orthorhombic Au2 Ba1 Ga1 (Pmmn, no. 59) by r²SCAN → average volume per atom 26 Å3/atom
HfRhAu2 (Pmmn) by r²SCAN → average volume per atom 17 Å3/atom
monoclinic Au2 Ga2 In1 (P21/m, no. 11) by r²SCAN → average volume per atom 20 Å3/atom
tetragonal Hf5 Sc1 Si4 (P4/m, no. 83) by r²SCAN → average volume per atom 18 Å3/atom